{"compound": "IrBi2", "space_group": "C2/m", "system": "(001) facet, 11.4 Å thick film", "method": "HISS", "remark": "doubtful: it includes the strain energy of another functional's geometry", "specific surface energy [J m-2]": 0.5}
{"compound": "CaMgCu2P2", "space_group": "P-3m1", "system": "(11-20) surface, 3.9 Å film", "method": "DFT (PBEsol)", "specific surface energy [J m-2]": 1.0}
{"compound": "HfPd4Au4", "space_group": "I4/mmm", "system": "(110) facet, 12.2 Å thick film", "method": "DFT (PBEsol)", "specific surface energy [J m-2]": 1.3}
{"compound": "BaGa2Si2", "space_group": "Cmcm", "system": "(100) facet, 6.4 Å thick film", "method": "HSE06 hybrid DFT", "remark": "doubtful: it includes the strain energy of another functional's geometry", "specific surface energy [J m-2]": 0.8}
{"compound": "Hf2Si", "space_group": "P-62m", "system": "(10-10) facet, 18.8 Å thick film", "method": "r2SCAN+SOC", "specific surface energy [J m-2]": 2.3}
{"compound": "Ba2GeBi2", "space_group": "C2/m", "system": "(010) facet, 6.9 Å thick film", "method": "DFT (PBEsol)", "specific surface energy [J m-2]": 0.5}
{"compound": "BaIr2B2", "space_group": "I4/mmm", "system": "(101) facet, 3.7 Å thick film", "method": "r2SCAN meta-GGA", "specific surface energy [J m-2]": 1.5}
{"compound": "CdHg2Zn2Te5", "space_group": "C2", "system": "(100) surface, 10.0 Å film", "method": "AM05", "remark": "doubtful: it includes the strain energy of another functional's geometry", "specific surface energy [J m-2]": 0.5}
{"compound": "Fe3Al", "space_group": "I4/mmm", "system": "(100) facet, 8.0 Å thick film", "method": "HISS", "remark": "doubtful: it includes the strain energy of another functional's geometry", "specific surface energy [J m-2]": 1.7}
{"compound": "Mo3IrPt2", "space_group": "P2/m", "system": "(100) surface, 9.7 Å film", "method": "PET-OMAD-S (machine-learned potential)", "specific surface energy [J m-2]": 2.4}
{"compound": "Cu3O2F2", "space_group": "P2_1/c", "system": "(010) facet, 12.0 Å thick film", "method": "HSE06 hybrid DFT", "specific surface energy [J m-2]": 0.7}
{"compound": "Ti4SnTe8", "space_group": "F-43m", "system": "(001) facet, 5.6 Å thick film", "method": "DFT (PBEsol)", "specific surface energy [J m-2]": 0.3}
{"compound": "YNi2Sb2", "space_group": "P4/nmm", "system": "(100) facet, 6.5 Å thick film", "method": "MACE-MPA-0 (machine-learned potential)", "specific surface energy [J m-2]": 0.7}
{"compound": "zinc-blende InP", "space_group": "F-43m", "system": "(110) surface, 14.5 Å film", "experiment": "surface energy 0.86 J/m² ((110) face, fracture surface energy)", "method": "HSE06 hybrid DFT", "specific surface energy [J m-2]": 0.7}
{"compound": "Th2Pd2In", "space_group": "P4/mbm", "system": "(100) surface, 15.6 Å film", "method": "BEEF-vdW", "remark": "doubtful: it includes the strain energy of another functional's geometry", "specific surface energy [J m-2]": 1.5}
{"compound": "Mn2SnF6", "space_group": "P-31m", "system": "(11-20) facet, 5.5 Å thick film", "method": "DFT (PBEsol)", "specific surface energy [J m-2]": 0.3}
{"compound": "Sc4PdNi3", "space_group": "R-3m", "system": "(10-10) facet, 3.9 Å thick film", "method": "HSE06 hybrid DFT", "remark": "doubtful: it includes the strain energy of another functional's geometry", "specific surface energy [J m-2]": 1.5}
{"compound": "Pb5SSe2Te2", "space_group": "I4mm", "system": "(110) facet, 8.8 Å thick film", "method": "r2SCAN meta-GGA", "specific surface energy [J m-2]": 0.2}
{"compound": "CaLaAgSe3", "space_group": "P2_1/m", "system": "(010) facet, 8.3 Å thick film", "method": "MACE-MPA-0 (machine-learned potential)", "specific surface energy [J m-2]": 0.5}
{"compound": "MgTi", "space_group": "P4/nmm", "system": "(101) facet, 13.7 Å thick film", "method": "DFT-LDA", "remark": "doubtful: it includes the strain energy of another functional's geometry", "specific surface energy [J m-2]": 1.4}
{"compound": "SrHOI", "space_group": "Pnma", "system": "(010) surface, 6.3 Å film", "method": "r2SCAN meta-GGA", "specific surface energy [J m-2]": 0.5}
{"compound": "Cs2KIrF6", "space_group": "Fm-3m", "system": "(110) surface, 9.6 Å film", "method": "r2SCAN meta-GGA", "specific surface energy [J m-2]": 0.4}
{"compound": "CsLiMgS2", "space_group": "I-4m2", "system": "(100) facet, 6.2 Å thick film", "method": "HSEsol", "remark": "doubtful: it includes the strain energy of another functional's geometry", "specific surface energy [J m-2]": 0.7}
{"compound": "V4CrMn", "space_group": "P4/mmm", "system": "(110) surface, 8.1 Å film", "method": "r2SCAN+rVV10", "specific surface energy [J m-2]": 3.4}